Computed values

pristine Ru(0001), C atom (in C14H18Ru; bonded to 3 C) of reacted Ru(EtCp)2 (rearranged), coverage 0.99 per nm² by PBEsol ΔSCF on r²SCAN+rVV10 geometries (remark: not checked against measurements; other products may be lower) => core-level C 1s binding-energy shift (relative to C bonded to 3 C and Ru in gaseous Ru(EtCp)2, after adding the adsorbate-free surface's work function) -0.69 eV
bixbyite In₂O₃, Ti_In-Mg_In pair, charge +1, spin 1/2, on the In site with 6 O at a mean 2.18 Å and the In site with 6 O at a mean 2.19 Å, about C1 symmetry, nucleus: In with 6 O at 2.12 to 2.36 Å, 2.36 Å from the atom with the most spin by DD-PBE0 on HSE06 geometries (remark: a lower, rearranged state exists; the isotropic part lacks core polarization) => Fermi contact hyperfine parameter a of ¹¹⁵In -28.0 MHz, anisotropic ¹¹⁵In hyperfine interaction constant b (A∥ = a + 2b) -1.36 MHz
low-density amorphous InGaZnO₄ (5.24 g/cm³), O atom (bonded to 1 In and 2 Ga; 3.69 Å from the defect) at an O vacancy (charge +2; the missing O was bonded to 1 In and 2 Ga; nearest metals Ga at 2.0 Å, In at 2.6 Å, Zn at 2.8 Å, Ga at 2.8 Å and Ga at 3.2 Å) by HSE06 on r²SCAN geometries (remark: such values missed their lab check; a learned potential made the glass; includes a lasting rearrangement of the glass) => C_Q (e²qQ/h) of ¹⁷O 5.46 MHz
second transition state in the aqueous cleavage of the Si-O bond of Si-OH at a corner of the cube Si8O12, whose other corners bear H (a cluster model of SiO2) by HF, 3 further explicit waters, etchant at 1 mol/L, associative path; at this point: 2 H transfers by ωB97M-V/SMD//B3LYP-D4 => Si–O(leaving group) Wiberg bond index 0.71, intrinsic atomic orbital (IAO) charge on the Si center 1.91 e, IAO charge q(O) of the leaving atom -0.87 e
amorphous Si2N2O with 1.7 NH2, 3.4 OH and 3.4 NH per nm², reaction NH2* + MeOH → OMe* + NH3 (surface group's replacement), 1.18 nm² cell by r²SCAN+rVV10 (remark: one patch of a glass that a learned potential made) => ZPE contribution to the barrier height measured from the separated reactants -0.03 eV
ionization of [MoOF(OH)₂(H₂O)₂] in water to its conjugate base [MoOF(OH)₃(H₂O)]⁻ and H⁺ by r²SCAN-D4/SMD//B3LYP-D4 with no outer waters and a literature proton hydration energy (remark: the same calculation in ωB97M-V/SMD missed its lab check; the method's mean absolute error on like measurements is 4.0 log units) => pK_a at 25 °C 3.4
reaction CoCp(CO)2* → Co(cyclo[CCHCHCHCH])(CO)2* + H* on Si-terminated CoSi2(111) precovered with 6.1 Co per nm², 1.49 nm² cell by rev-vdW-DF2 => d(C–H) at the transition state for the bond being cleaved 1.63 Å, magnitude of the TS imaginary frequency with the slab atoms held fixed 600 1/cm, q_Bader(ads) at the TS -0.66 e, ΔZPE‡ (forward) -0.12 eV
bare Nb(110) surface, etch step CHF3(g) → CHF (on 4 Nb) + 2 F (each on 3 Nb) (CHF3 breaking its C-F bond), 1.23 nm² cell by RPBE//r²SCAN+rVV10 (remark: not checked against measurements) => activation energy Ea, referenced to the adsorbed state 0.86 eV, TS energy relative to separated reactants 1.05 eV, reverse reaction barrier 4.84 eV, overall barrier height, max(Ej − Ei) for state j after state i 1.05 eV
antiparallel heterobilayer of MgCl₂ (top) and PtSe₂ (bottom) at the halfway point of the slide from AbC AcB to AbC BaC, sites lettered from the bottom, anions in capitals, strained to a common lattice by DFT (LDA) (remark: not checked against measurements) => total energy minus that of the AbC AcB-stacked structure 10.50 meV per unit cell, interlayer separation measured between the facing planes of atoms 3.166 Å, potential step ΔV (upper minus lower vacuum) 184.0 mV
O at an interstitial site in amorphous In-Ga-Zn oxide (In:Ga:Zn = 4:1:1 at. ratio), at a site where it rests at charge 0 as a peroxide ion, with O bonded to In at 2.32 Å, In at 2.35 Å, Zn at 2.49 Å, and O bonded to In at 2.24 Å, In at 2.27 Å, In at 2.62 Å, Fermi level at the conduction band minimum, against ½O2 by hybrid DFT (HSE06) (remark: a learned potential made the glass; not checked against measurements, and a related check on crystals missed; one site in one model; includes a lasting rearrangement of the glass) => formation energy in charge state -2 -0.76 eV
V_O defect in amorphous In-Si-Zn oxide, In/Si/Zn = 3/1/2 by HISS (remark: a learned potential made the glass; leaves out levels buried in the valence band; some of its traps are shallow in r2SCAN, and may ionise in a larger cell) => scatter (standard deviation) over sites of the occupied Kohn-Sham defect level, q = 0 0.47 eV
beta-Si₃N₄, point defect Irᵢ, charge -2, spin 1/2, about C3h symmetry, nucleus: N with 3 Si at 1.73 to 1.75 Å, 5.42 Å from the atom with the most spin, mean of 6 alike by hybrid DFT (HSE06) (remark: this charge is never the stable one) => isotropic hyperfine parameter A_iso of ¹⁴N 0.81 MHz, axial part b of the ¹⁴N hyperfine interaction (A∥ = a_iso + 2b) 0.10 MHz, ¹⁴N NQCC -2.45 MHz, asymmetry parameter of the electric-field-gradient (EFG) tensor 0.08, spin density integrated over the atom's Voronoi cell 0.002 electrons, integrated p spin density inside the atomic PAW sphere 0.001 electrons
SiF₂I₂* → SiF₂I* + I* on Si/Ti-terminated Ti₅Si₃(0001) by optB88-vdW//rev-vdW-DF2 (remark: not checked against measurements; the program warned about an electronic state; an adsorbate has partly split) => reaction energy with each species adsorbed separately -1.84 eV
isolated W(ads) at step B (triangular microfacet) of Mg(0001) by DFT-PBEsol (remark: the adatom is metastable, as it's lower once it enters or rearranges the surface; functionals disagree on its spin) => step-foot site energy referenced to the terrace -1.278 eV
pristine Mo(110), N atom (bonded to 2 C and Si) of intact adsorbed SiH2(NMe2)2, coverage 0.89 per nm² by PBEsol ΔSCF on r²SCAN+rVV10 geometries (remark: not checked against measurements) => core-level N 1s binding-energy shift (relative to N bonded to 2 C and Si in gaseous SiH2(NMe2)2, after adding the adsorbate-free surface's work function) -0.89 eV
distorted cubic TaN(100) without adsorbates, surface Ta atom (bonded to H and 5 N; 0.5 Å below the adsorbate-free surface's top heavy atom) beside adsorbed atomic H, coverage 0.65 per nm² by r²SCAN on r²SCAN+rVV10 geometries (remark: the thin slab distorts; the surface is metastable, as it has a lower form) => ground-state Bader charge of Ta 1.93 e, q_Bader(Ta) with the core hole (hole charge included) 1.39 e
shorted capacitor of polar (Pca21) Hf0.5Zr0.5O2 (001) on Ti-ended TiN(111) and under RuAl(110), 8 cation planes thick, ordered alloy, rock-salt TiN and CsCl-type RuAl strained to fit the film, abrupt single-domain model, polarization counted from cubic fluorite, polarized toward the top interface, at the interface that the polarization points toward by r²SCAN+rVV10 (remark: not checked against measurements; the film reconstructed here) => interplanar distance from the film's interfacial cation layer to the nearest electrode plane 2.43 Å, first-layer buckling of the electrode 0.45 Å, Bader charge per unit area of the electrode half nearer the interface 0.35 e/nm², ⟨q_Bader⟩ of the film's outermost O atoms -1.38 e, signed distance from the film's outermost cation plane to its outermost oxygen atom (outward positive) 0.94 Å
wurtzite GaN, point defect K_Ga, charge -1, spin 1/2, about Cs symmetry, nucleus: Ga with 4 N at 1.93 to 1.96 Å, 1.96 Å from the atom with the most spin by hybrid DFT (HSE06) (remark: the isotropic part lacks core polarization) => gallium-69 contact hyperfine constant -78.2 MHz, anisotropic part (A∥ − a_iso)/2 of the ⁶⁹Ga hyperfine interaction -2.58 MHz
aqueous conversion of [Au(C3H2O4)(OH)(H2O)] (square planar, singlet, ligand bound by 2 carboxyl O) to [Au(C3H3O4)(OH)2(H2O)] (square planar, singlet, ligand bound by 1 carboxyl O, protonated at carboxyl O), balanced by liquid water; ligand, in any protonation state: malonate by PBE0-D3(BJ)/SMD//B3LYP-D4 with no outer waters (remark: not checked against measurements) => standard-state Gibbs free energy change (25 °C) 2.5 kJ mol⁻¹
Sn adatom on free-standing 1L 1H-MoSe₂ with one top-face Se atom exchanged for O by RPBE on r²SCAN+rVV10 geometries (remark: the same calculation in r2SCAN+rVV10 missed its lab check) => E_sheet + E_free atom − E_sheet+atom at the most stable site 0.67 eV, energy at the top of the pass-through barrier, relative to the atom far from the sheet 3.88 eV, lowest-energy-site energy with respect to an adatom on the pristine monolayer -0.09 eV, ETS for penetration vs. adatom on the pristine sheet 4.46 eV
prereaction complex for gas-phase formation of In(NH₂)₂Cl and HCl from In(NH₂)Cl₂ and NH₃ by protonolysis, singlet by r²SCAN-D4//ωB97X-D3(BJ) (remark: not checked against measurements) => ΔH(298 K) relative to separated reactants -105.9 kJ mol⁻¹
gas-phase ligand exchange Sc(MeCp)3 + Al(CH3)3 → Sc(MeCp)2(CH3) + Al(MeCp)(CH3)2 by transition-state theory with Eckart tunneling on PBE0-D3(BJ)//ωB97X-D3(BJ) (remark: not checked against measurements; overstated, as the saddle lies below the reactants) => log₁₀ of the second-order rate constant (cm³ molecule⁻¹ s⁻¹) in the infinite-pressure limit at 100 °C -16.7, log₁₀ of the second-order rate constant (cm³ molecule⁻¹ s⁻¹) in the infinite-pressure limit at 200 °C -16.4, log₁₀ of the second-order rate constant (cm³ molecule⁻¹ s⁻¹) in the infinite-pressure limit at 300 °C -16.2, log₁₀ of the second-order rate constant (cm³ molecule⁻¹ s⁻¹) in the infinite-pressure limit at 400 °C -16.0
wurtzite AlN in P6₃mc, Vac_N-B_Al pair, charge 0, spin 1/2, about Cs symmetry, nucleus: Al with 3 N at 1.89 to 1.90 Å, 3.36 Å from the atom with the most spin by hybrid DFT (HSE06) (remark: the isotropic part lacks core polarization) => a_iso(²⁷Al) 35.0 MHz, b(²⁷Al) = (A∥ − A_iso)/2 4.58 MHz
a single Ir adatom on Pt(111) under 3% of biaxial compression by r²SCAN+rVV10 => minimum adatom–Pt distance in the ground-state adsorption geometry 2.47 Å, zad − z_top(clean) at the lowest-energy site 1.90 Å, Bader charge q in the most favorable site 0.15 e, magnitude of the Hirshfeld atomic spin population N↑ − N↓ of the adatom at the minimum-energy site 1.32 μ_B, E_hcp − E_fcc 0.139 eV
3C-GaP, point defect Hf_Ga, charge -1, spin 1, about C3v symmetry, nucleus: P with 4 Ga at 2.35 to 2.36 Å, 5.98 Å from the atom with the most spin, mean of 6 alike by DD-PBE0 on HSE06 geometries (remark: the isotropic part lacks core polarization) => isotropic ³¹P hyperfine coupling constant 13.3 MHz, b(³¹P) (A∥ = a + 2b) 0.84 MHz
gas-phase dissociative ionization e⁻ + CoEt(CO)4 → CoEt(CO)3 + CO⁺ + 2 e⁻ by ωB97M-V//ωB97X-D3(BJ) (remark: not checked against measurements) => 0 K thermochemical limit for the reaction 15.07 eV
gaseous Ga(OiPr), name: isopropoxogallium by G0W0@ωB97X-D3(BJ)//ωB97X-D3(BJ) (remark: not checked against measurements) => binding energy of occupied level 8, counted from the highest, with levels of like energy grouped 15.6 eV, binding energy of occupied level 9, counted from the highest, with levels of like energy grouped 16.1 eV, binding energy of occupied level 10, counted from the highest, with levels of like energy grouped 19.3 eV, binding energy of occupied level 11, counted from the highest, with levels of like energy grouped 22.5 eV, binding energy of occupied level 12, counted from the highest, with levels of like energy grouped 24.3 eV, binding energy of occupied level 13, counted from the highest, with levels of like energy grouped 25.7 eV
bare r-SnO₂(110) (r = rutile), ligand transfer O* + COF2 → O-COF* + F*, which hands F to a top Sn atom (originally bonded to 5 O), 1.29 nm² cell by rev-vdW-DF2//r²SCAN+rVV10 (remark: not checked against measurements; sensitive to the slab's thickness) => E_ads of the reactant prior to reaction (more negative = stronger binding) -1.31 eV, reaction energy from the separated reactants to the product -2.18 eV
amorphous In-Ga-Zn oxide (In:Ga:Zn = 2:3:1), Zn atom (bonded to 4 O; to 5 O without the defect; 2.26 Å from the defect) at an O vacancy with one H 6.0 Å away (charge -1; as H on metal; the missing O was bonded to 1 In and 2 Ga; the metals nearest to the vacant site are In at 2.0 Å, Zn at 2.3 Å, Ga at 2.5 Å, Ga at 3.0 Å and In at 3.1 Å) by DFT (r2SCAN) (remark: such values missed their lab check; a learned potential made the glass; it may ionize in a larger cell; metals trap two of the electrons, and in HSE06 such forms are almost never as stable as charge +1) => C_Q (e²qQ/h) of ⁶⁷Zn 17.1 MHz, EFG tensor asymmetry 0.72
the reaction Ir(cod)Cp(g) + 67/4 O2(g) → Ir(s) + 12 CO2(g) + CO(g) + 17/2 H2O(g), cod: 1,5-cyclooctadiene by ωB97M-V with measured sublimation enthalpies (remark: this method missed its lab check) => ΔH_rxn(298 K) -71.95 eV
bare 4H-SiC(11-20), etch step SF4(g) → F (on 1 Si) + SF3 (on 1 C) (SF4 breaking its S-F bond), 1.07 nm² cell by r²SCAN+rVV10 (remark: not checked against measurements; no saddle was found) => activation energy from the initial state 0.00 eV
reaction [V(H₂O)₆]³⁺ + C₆H₄O₂²⁻ ⇌ [V(C₆H₄O₂)(H₂O)₄]⁺ + 2 H₂O in aqueous solution, ligand, in any protonation state: catecholate by ωB97M-V/SMD//B3LYP-D4 with 12 explicit outer waters (remark: this method missed its lab check; the method's mean absolute error on like measurements is 2.5 log units) => lg K for complex formation at 25 °C 23.6, ΔG° of reaction at 25 °C -134.9 kJ mol⁻¹